Computed values

a 2-atom ruthenium cluster on the α-cristobalite SiO2(101) surface functionalized with 4.9 NH2 groups per nm² (minimum-energy configuration found, non-reacted with the surface) was studied in HSE06+D3(BJ)//r2SCAN+rVV10 (remark: the same calculation in r2SCAN+rVV10 missed its lab check; the surface is metastable, as it has a lower form), where its mean adsorption energy per atom relative to free atoms (positive = exothermic) equals 2.20 eV.

the TS of MoF6(g) + Si(NH2)(OSiH3)3(g) → Mo(NHSi(OSiH3)3)F5(g) + HF(g) (singlet path; second reactant: a molecular model of an amino group on oxide; surface modeled: silicon oxynitride) was studied in ωB97X-D3(BJ), where its Mo-F distance (breaking bond) equals 2.35 Å, its Mayer bond order for the Mo-F bond being cleaved equals 0.43, its H-N distance (breaking bond) equals 1.44 Å, its Mayer bond order for the H-N bond being cleaved equals 0.22, its distance between the Mo and N atoms of the bond being made equals 2.05 Å and its Mayer bond order of the incipient Mo···N bond equals 0.91.